Simulation summary

Formula & Space group & Case & Theory & Remark & Peak thermoelectric power factor per relaxation time at 300 K for a thermopower magnitude of 100 μV/K or more [×10¹⁰ W/(m K² s)] \\
\hline
Rb2Se2 & P-62m & electrons & r2SCAN + spin-orbit coupling & The undoped crystal's own electrons and holes change the coefficient by 10 μV/K or more up to 10¹⁸ per cm³ at 900 K, and the second set's often at heavier doping and lower temperature too. Those values hang on the gap, and on giving electrons and holes the same relaxation time. r2SCAN usually makes a gap too narrow. HSE06 gives these bands a gap of 1.74 eV & 11 \\